First-principles data

## ScZn2 (P6/mmm), (11-20) surface, 8.6 Å film
DFT (PBEsol) results
work function φ: 4.30 eV